Computed values

We ran PBEsol on B1 O1 Ti3 (023) [Cmcm] and found that its E<sub>surf</sub> is 2.32 J/m².
When Cu1 Mn1 (110) [P4/mmm] is calculated with r2SCAN, the E<sub>surf</sub> is 1.62 J/m².
When Li15 Mn4 O13 P7 (103) [P-42m] is calculated with r2SCAN (remark: perhaps lowered by a distortion), the E<sub>surf</sub> is 0.75 J/m².
When the (110) surface of LiCu5V2O8 [P-42m] is calculated with r²SCAN+U+rVV10, the E<sub>surf</sub> is 0.81 J/m².
We ran r2SCAN on Al2 O7 V2 (021) [P-1] and found that its E<sub>surf</sub> is 1.03 J/m².
When fluorite-type PbO<sub>2</sub> (111) is calculated with r²SCAN+rVV10, the E<sub>surf</sub> is 0.85 J/m².
We ran r2SCAN on Ca5 Nb3 O12 (10-2) [P2<sub>1</sub>/c] and found that its E<sub>surf</sub> is 1.06 J/m².
We ran r2SCAN on N2 Ni1 Th3 (101) [Cmcm] (non-spin-polarized) and found that its E<sub>surf</sub> is 1.17 J/m².
When Cu1 Pt1 Ta1 (001) [Imm2] is calculated with r2SCAN, the E<sub>surf</sub> is 2.47 J/m².
We ran r2SCAN on O2 Ti2 Zr1 (110) [Cmmm] and found that its E<sub>surf</sub> is 2.20 J/m².
We ran r2SCAN on the (101) surface of Co7Ge3 [C2/m] and found that its E<sub>surf</sub> is 1.55 J/m².
We ran r2SCAN on the (10-13) surface of Y2PdAs2 [P63/mmc] and found that its E<sub>surf</sub> is 1.17 J/m².
When the (001) surface of CaCd4O5 [I4/m] is calculated with r2SCAN, the E<sub>surf</sub> is 0.75 J/m².
We ran r2SCAN on Ba4 Hf2 Mn2 O11 (102) [P4<sub>2</sub>/mmc] (remark: may be polar) and found that its E<sub>surf</sub> is 1.21 J/m².
We ran r2SCAN on C2 Ge1 Hf3 (0001) [R-3m] and found that its E<sub>surf</sub> is 2.37 J/m².
When the (001) surface of NaV4S8 [Cm] is calculated with r2SCAN, the E<sub>surf</sub> is 0.19 J/m².
When Co9 Si1 (001) [Imma] is calculated with r2SCAN, the E<sub>surf</sub> is 1.82 J/m².
We ran r²SCAN+rVV10 on As4 Cd1 In2 Pb1 (110) [I-42m] and found that its E<sub>surf</sub> is 0.65 J/m².
We ran r2SCAN on Co3 Mn1 (112) [Immm] and found that its E<sub>surf</sub> is 2.61 J/m².
When Co5 Mo6 Si7 (130) [Cmcm] (non-spin-polarized) is calculated with r2SCAN, the E<sub>surf</sub> is 2.42 J/m².
We ran r2SCAN on C1 Fe7 W1 (103) [I-4m2] and found that its E<sub>surf</sub> is 2.58 J/m².
When Al1 Fe2 Ir4 Mg1 (102) [I4<sub>1</sub>/amd] is calculated with r2SCAN, the E<sub>surf</sub> is 2.42 J/m².
We ran r2SCAN on the (151) surface of Co3Ga2Ge [Cmmm] and found that its E<sub>surf</sub> is 1.49 J/m².
When the (21-31) surface of Ba6SrBr14 [R-3] is calculated with r2SCAN, the E<sub>surf</sub> is 0.18 J/m².
When Ba1 Na1 O6 Ta1 Tc1 (110) [F-43m] is calculated with r2SCAN, the E<sub>surf</sub> is 1.39 J/m².
We ran r²SCAN+rVV10 on the (130) surface of BaNdAgTe3 [Cmcm] and found that its E<sub>surf</sub> is 0.49 J/m².
When N1 Zr1 (20-21) [P6<sub>3</sub>/mmc] is calculated with r2SCAN, the E<sub>surf</sub> is 2.23 J/m².
We ran r2SCAN on Bi1 O4 P1 (100) [Pnma] and found that its E<sub>surf</sub> is 0.72 J/m².
When Al1 Au5 Cu2 (010) [Pbam] is calculated with r2SCAN, the E<sub>surf</sub> is 1.14 J/m².
When hcp Co (10-11) [P6<sub>3</sub>/mmc] is calculated with r2SCAN, the E<sub>surf</sub> is 2.46 J/m². Measurements on Co (β (HCP), P63/mmc) find a mean surface energy of 2.1 J/m².
We ran PBEsol on the (10-13) surface of MnFeB [P63mc] (no spin) and found that its E<sub>surf</sub> is 3.29 J/m².
When Cu1 Nb1 Pt1 S4 (121) [I-4] is calculated with r2SCAN, the E<sub>surf</sub> is 0.52 J/m².